At the PBEsol level, trigonal Ga8As7P [P3m1] (-0.8% isotropic strain within the (0001) plane) shows a lowest optical-branch frequency at the BZ center (negative for an imaginary mode) of 30.28 1/cm.
At the LDA level, antiperovskite SnCa3O (+1.5% strain applied along the [001] axis) shows a lowest optical-branch frequency at the BZ center (negative for an imaginary mode) of 115.7 1/cm.
At the SevenNet-l3i5 (machine-learned potential) level, V4CN3 [Pm-3m] shows a lowest optical-branch frequency at the BZ center (negative for an imaginary mode) of -140.3 1/cm.
At the MACE-MPA-0 (machine-learned potential) level, orthorhombic SnHfSrPbO6 [Pmmm] (under 3 GPa) shows a lowest optical-branch frequency at the BZ center (negative for an imaginary mode) of -149.0 1/cm.
At the LDA level, tetragonal In2PN [P-4m2] shows a lowest optical-branch frequency at the BZ center (negative for an imaginary mode) of 85.47 1/cm.
At the PBE+D3(BJ) level, MgSiN2 [R3m] shows a lowest optical-branch frequency at the BZ center (negative for an imaginary mode) of 200.5 1/cm and an average high-frequency dielectric constant of 4.748.
According to MACE-MPA-0 (machine-learned potential), tetragonal Ga2Sc2As3N [I4/mmm] has a lowest optical-branch frequency at the BZ center (negative for an imaginary mode) of -145.7 1/cm.
According to PBE, monoclinic CuLiNa6S4 [C2/m] has a lowest optical-branch frequency at the BZ center (negative for an imaginary mode) of 30.60 1/cm.
According to PET-OMAD-S (machine-learned potential), trigonal Mg2STe [P3m1] (+1.2% isotropic strain within the (11-20) plane) has a lowest optical-branch frequency at the BZ center (negative for an imaginary mode) of 54.16 1/cm.
According to PET-OMAD-S+D3(BJ) (machine-learned potential), monoclinic InSe [C2/m] (+2.25% strain applied along the [010] axis) has a lowest optical-branch frequency at the BZ center (negative for an imaginary mode) of 41.31 1/cm.
At the GFN1-xTB (tight binding) level, rhombohedral Nb4Se3 [R-3m] shows a lowest optical-branch frequency at the BZ center (negative for an imaginary mode) of 30.38 1/cm.
According to LDA, a 2D slab of NiI2 has a lowest optical-branch frequency at the BZ center (negative for an imaginary mode) of 81.16 1/cm.
According to PBEsol, monoclinic Al4P3As [Cm] has a lowest optical-branch frequency at the BZ center (negative for an imaginary mode) of 86.29 1/cm.
According to PET-OMAD-S (machine-learned potential), Mg4SSe2Te [P3m1] has a lowest optical-branch frequency at the BZ center (negative for an imaginary mode) of 25.99 1/cm.
According to r2SCAN, CsK [Pm-3m] (-1% biaxial strain in the (001) plane) has a lowest optical-branch frequency at the BZ center (negative for an imaginary mode) of 53.12 1/cm.
At the LDA level, a sheet of BiSbTe3 (+3.2% biaxial strain in its plane) shows a lowest optical-branch frequency at the BZ center (negative for an imaginary mode) of 43.40 1/cm.